1. Sc2SiTe (R-3m): r2SCAN+rVV10 equilibrium crystal shape (ECS) elongation 1, flatness of the Wulff polyhedron 1.03, largest {hkl} Wulff area fraction 93 %, Wulff-shape surface energy Σγ_hkl A_hkl/ΣA_hkl 0.85 J/m², nanoparticle formation energy (size 5 nm) -0.912 eV atom⁻¹, sphericity of the Wulff shape 0.82
2. PbSm2ZrO7 (P2/c): HSE (remark: 4f levels left out) calculated Eg (direct) 3.45 eV
3. Fe3Ir5 (Cmmm): r2SCAN, from the Fermi surface mean plasma frequency 3.20 eV
4. ScPSe (Pnma): GGA-PBEsol ΔEf -1.35 eV atom⁻¹